Computed values

At the r²SCAN+rVV10 level, As1 Ba4 O1 Sb1 (No. 63) shows a Bader partial charge averaged over Ba sites of 1.33 e, a Bader partial charge averaged over Sb sites of -1.90 e, a Bader partial charge averaged over As sites of -1.92 e and a Bader partial charge averaged over O sites of -1.48 e. According to r²SCAN+rVV10, Ba3 Ge2 P4 (No. 15) has a Bader partial charge averaged over Ba sites of 1.37 e, a Bader partial charge averaged over Ge sites of 0.53 e and a Bader partial charge averaged over P sites of -1.29 e. At the r2SCAN level, intermetallic CrCoNiRh (No. 47) shows a Bader partial charge averaged over Cr sites of 0.88 e, a Bader partial charge averaged over Co sites of 0.07 e, a Bader partial charge averaged over Ni sites of -0.25 e and a Bader partial charge averaged over Rh sites of -0.70 e. At the r2SCAN level, LiAlSi2O6 (P21/c) shows a Bader partial charge averaged over Li sites of 0.91 e, a Bader partial charge averaged over Al sites of 2.61 e, a Bader partial charge averaged over Si sites of 3.34 e and a Bader partial charge averaged over O sites of -1.70 e. According to r2SCAN, the barium silver germanide Ba2AgGe3 (No. 70) has a Bader partial charge averaged over Ba sites of 1.26 e, a Bader partial charge averaged over Ag sites of -0.42 e and a Bader partial charge averaged over Ge sites of -0.70 e. According to r²SCAN+rVV10, the strontium gallium bismuth antimonide Sr2GaBiSb (No. 59) has a Bader partial charge averaged over Sr sites of 1.40 e, a Bader partial charge averaged over Ga sites of -0.21 e, a Bader partial charge averaged over Bi sites of -1.05 e and a Bader partial charge averaged over Sb sites of -1.55 e. According to r²SCAN+rVV10, the potassium protactinium phosphide K7PaP4 (No. 31) has a Bader partial charge averaged over K sites of 0.74 e, a Bader partial charge averaged over Pa sites of 1.76 e and a Bader partial charge averaged over P sites of -1.74 e. At the r2SCAN level, intermetallic Ag5ZnAl (No. 63) shows a Bader partial charge averaged over Ag sites of -0.32 e, a Bader partial charge averaged over Zn sites of 0.32 e and a Bader partial charge averaged over Al sites of 1.27 e. At the r2SCAN level, O6 Pd1 Sb2 (No. 150) shows a Bader partial charge averaged over Pd sites of 1.14 e, a Bader partial charge averaged over Sb sites of 3.06 e and a Bader partial charge averaged over O sites of -1.21 e. At the r2SCAN level, the strontium zirconium fluoride SrZrF6 (No. 166) shows a Bader partial charge averaged over Sr sites of 1.79 e, a Bader partial charge averaged over Zr sites of 2.87 e and a Bader partial charge averaged over F sites of -0.78 e. At the r2SCAN level, intermetallic YV2Fe5Co5 (No. 44) shows a Bader partial charge averaged over Y sites of 1.67 e, a Bader partial charge averaged over V sites of 0.77 e, a Bader partial charge averaged over Fe sites of -0.23 e and a Bader partial charge averaged over Co sites of -0.41 e. According to r2SCAN, intermetallic WFe14Al (No. 123) has a Bader partial charge averaged over W sites of 0.20 e, a Bader partial charge averaged over Fe sites of -0.11 e and a Bader partial charge averaged over Al sites of 1.33 e.